First-principles data

According to r²SCAN with HSE06's shift, amorphous Hf65Pb25Si10 oxide (remark: a learned potential made the glass) has a computed Tauc bandgap E_g of 3.77 eV and a RI at 633 nm of 2.126. At the r²SCAN with HSE06's shift level, non-crystalline 84HfO2-10.5Ta2O5-5.5SiO2 (mol%) (remark: a learned potential made the glass) shows a computed Tauc bandgap E_g of 5.17 eV and a RI at 633 nm of 2.067. According to r²SCAN with HSE06's shift, amorphous Hf47La30Y15Ba8 oxide (remark: a learned potential made the glass) has a computed Tauc bandgap E_g of 5.40 eV and a RI at 633 nm of 2.028. At the r²SCAN with HSE06's shift level, non-crystalline 59.2HfO2-21.1La2O3-19.7Al2O3 (mol%) (remark: a learned potential made the glass) shows a computed Tauc bandgap E_g of 5.82 eV and a RI at 633 nm of 1.959. According to r²SCAN with HSE06's shift, non-crystalline Al0.38Hf0.33Si0.29O1.362N0.299 (remark: a learned potential made the glass) has a computed Tauc bandgap E_g of 4.96 eV and a RI at 633 nm of 1.883. At the r²SCAN with HSE06's shift level, non-crystalline 56Ta2O5-44Sc2O3 (mol%) (remark: a learned potential made the glass) shows a computed Tauc bandgap E_g of 4.78 eV and a RI at 633 nm of 2.122. At the r²SCAN with HSE06's shift level, non-crystalline 68.1Ta2O5-31.9PbO (mol%) (remark: a learned potential made the glass) shows a computed Tauc bandgap E_g of 4.38 eV and a RI at 633 nm of 2.140. According to r²SCAN with HSE06's shift, non-crystalline Si0.62Mg0.17Y0.11B0.1O1.255N0.314 (remark: a learned potential made the glass) has a computed Tauc bandgap E_g of 5.17 eV and a RI at 633 nm of 1.686. According to r²SCAN with HSE06's shift, non-crystalline 60Nb2O5-40La2O3 (mol%) (remark: a learned potential made the glass) has a computed Tauc bandgap E_g of 4.53 eV and a RI at 633 nm of 2.117. According to r²SCAN with HSE06's shift, non-crystalline 74.2HfO2-25.8Sc2O3 (mol%) (remark: a learned potential made the glass) has a computed Tauc bandgap E_g of 5.35 eV and a RI at 633 nm of 2.101. At the r²SCAN with HSE06's shift level, non-crystalline 44.9Al2O3-29MgO-26.1TiO2 (mol%) (remark: a learned potential made the glass) shows a computed Tauc bandgap E_g of 4.58 eV and a RI at 633 nm of 1.807. At the r²SCAN with HSE06's shift level, non-crystalline 55.7Ta2O5-33Y2O3-11.3SiO2 (mol%) (remark: a learned potential made the glass) shows a computed Tauc bandgap E_g of 4.89 eV and a RI at 633 nm of 2.033. At the r²SCAN with HSE06's shift level, non-crystalline 35.1Ta2O5-33.8BaO-20.3ZrO2-10.8SiO2 (mol%) (remark: a learned potential made the glass) shows a computed Tauc bandgap E_g of 4.94 eV and a RI at 633 nm of 1.968. At the r²SCAN with HSE06's shift level, non-crystalline SiO0.511N0.992 (remark: a learned potential made the glass) shows a computed Tauc bandgap E_g of 4.95 eV and a RI at 633 nm of 1.874. According to r²SCAN with HSE06's shift, non-crystalline Ge45As17Se38 (remark: a learned potential made the glass; this method failed a lab check: Tauc gap, between like materials) has a computed Tauc bandgap E_g of 0.796 eV. At the r²SCAN with HSE06's shift level, non-crystalline 80.2SiO2-19.8Al2O3 (mol%) (remark: a learned potential made the glass) shows a computed Tauc bandgap E_g of 6.54 eV and a RI at 633 nm of 1.495. According to r²SCAN with HSE06's shift, amorphous Ta71Si24Ga5 oxide (remark: a learned potential made the glass) has a computed Tauc bandgap E_g of 4.83 eV and a RI at 633 nm of 1.917. According to r²SCAN with HSE06's shift, amorphous Hf38Te62 oxide (remark: a learned potential made the glass) has a computed Tauc bandgap E_g of 3.71 eV and a RI at 633 nm of 2.088. According to r²SCAN with HSE06's shift, non-crystalline Zr0.56Hf0.44O1.455N0.364 (remark: a learned potential made the glass) has a computed Tauc bandgap E_g of 3.63 eV and a RI at 633 nm of 2.335. According to r²SCAN with HSE06's shift, non-crystalline 63.9SiO2-18.4B2O3-17.7Al2O3 (mol%) (remark: a learned potential made the glass) has a computed Tauc bandgap E_g of 7.01 eV and a RI at 633 nm of 1.490. At the r²SCAN with HSE06's shift level, non-crystalline 33.3SiO2-33.3ZnO-11.1Ga2O3-22.2GeO2 (mol%) (remark: a learned potential made the glass) shows a computed Tauc bandgap E_g of 4.03 eV and a RI at 633 nm of 1.721. At the r²SCAN with HSE06's shift level, amorphous Si66B19Ge15 oxide (remark: a learned potential made the glass) shows a computed Tauc bandgap E_g of 6.60 eV and a RI at 633 nm of 1.461. At the r²SCAN with HSE06's shift level, non-crystalline 64HfO2-24ZrO2-12MgO (mol%) (remark: a learned potential made the glass) shows a computed Tauc bandgap E_g of 5.33 eV and a RI at 633 nm of 2.095. At the r²SCAN with HSE06's shift level, non-crystalline 63.5SiO2-17.6Na2O-18.8ZrO2 (mol%) (remark: a learned potential made the glass) shows a computed Tauc bandgap E_g of 6.03 eV and a RI at 633 nm of 1.598.